Computed values

Crystal; Symmetry; System; Theory; Remark; Result
diamond cubic Si; Fd-3m; Sc on Si's site, charge 0, spin 1/2, about Cs symmetry, nucleus: Si with 4 Si at 2.35 to 2.36 Å, 7.19 Å from the atom with the most spin; r2SCAN on HSE06 geometries; sensitive to the k-mesh; Voronoi atomic spin population ρ 0.009 electrons
4H-carborundum; -; H_i–N_i center, 4H polytype, charge +1, spin 1/2, about Cs symmetry, nucleus: Si with 1 N at 1.77 Å and 3 C at 1.82 to 1.88 Å, 1.77 Å from the atom with the most spin; HSE06 hybrid DFT; -; "Voronoi atomic spin population ρ 0.005 electrons; integrated s spin density inside the atomic PAW sphere -0.002 electrons; site-projected net spin of p character (PAW sphere) -0.005 electrons; Nd↑ − Nd↓ in the atom's PAW sphere 0.006 electrons"